CaMgTeSe in R3m by r²SCAN+rVV10 -> shear modulus 32 GPa, Young's modulus 80 GPa
TaPd in P4/nmm by r²SCAN -> shear modulus 78 GPa, Young's modulus 210 GPa
Hf$_{2}$B$_{2}$O$_{7}$ in Pnma by r²SCAN -> shear modulus 130 GPa, Young's modulus 324 GPa
PtTi8As4Te8 in R-3m by r²SCAN -> shear modulus 38 GPa, Young's modulus 97 GPa